First-principles data

[PET-OMat-S (machine-learned potential)] FeCo2 in C2/m, (110) surface, 13.6 Å film: specific surface energy = 2.47 J/m²
[r²SCAN] (100)-oriented orthorhombic VYO₃ surface, 8.4 Å film: specific surface energy = 1.51 J/m²